DFT results

With the Bethe-Salpeter equation (on r2SCAN's bands), we obtain for K<sub>2</sub>PtH<sub>6</sub> (potassium hexahydridoplatinate) in Fm-3m a BSE binding energy of the lowest singlet exciton of 1.313 eV, an E(first bright exciton) − E(S<sub>1</sub>) of 531 meV, a total oscillator strength per unit volume of the lowest-energy bright exciton of 10.24 per nm³ and an exciton singlet–triplet splitting of 642.6 meV. Calculations on K<sub>3</sub>PdF<sub>5</sub> in Pnma with the Bethe-Salpeter equation (on r2SCAN's bands) yield a BSE binding energy of the lowest singlet exciton of 3.944 eV, a splitting between the lowest singlet and the first non-dark singlet of 2870 meV and an exciton singlet–triplet splitting of 566.6 meV.